Calculated properties

Q: What does r²SCAN give for the Σ25 (430)[001] symmetric tilt CSL boundary in FCC rhodium?
A: The largest interstitial void radius, measured to the nearest nucleus is 2.15 Å.

Q: What does r²SCAN give for an O atom (bonded to 1 In and 2 Ga; to 2 In and 2 Ga without the defect; 2.37 Å from the defect) at an O vacancy holding one H (charge +1; as H on metal; the missing O was bonded to 2 In and 1 Ga; nearest metals Ga at 1.7 Å, In at 2.1 Å, In at 3.3 Å, In at 3.5 Å and Ga at 3.6 Å) in non-crystalline In–Ga–Zn oxide with [In]:[Ga]:[Zn] = 2:3:1 (remark: such values missed their lab check; a learned potential made the glass)?
A: The ¹⁷O quadrupole coupling constant (C_Q) is -2.46 MHz and the electric-field-gradient (EFG) asymmetry η is 0.80.

Task: estimate the RPBE//r²SCAN+rVV10 result for the reaction Ga* + 3 F* + Hacac(g) → GaF2(acac)(g) + HF(g) at the added Ga atom (originally bonded to 6 F) on GaF3(01-12) with one added GaF3 unit (2.01 nm² cell) (remark: r2SCAN+rVV10 missed its lab check on which materials etch).
Answer: energy change of the overall reaction per etched atom 0.22 eV

Task: estimate the r²SCAN+rVV10 result for a Pca2_1 Hf₀.₅Zr₀.₅O₂ (111) slab in vacuum (8 cation layers) (polar axis c, Hf and Zr in alternate planes, with 4 × (O replaced by 2 F) on each face per 45 Å² cell) (remark: not checked against measurements).
Answer: average bond length of 3-fold coordinated O at the negative polar surface 2.03 Å, mean Bader charge qB of oxygen with 3 cation neighbours at the negatively polarised face -1.24 e, average bond length of 4-fold coordinated O at the negative polar surface 2.22 Å and mean Bader charge qB of oxygen with 4 cation neighbours at the negatively polarised face -1.35 e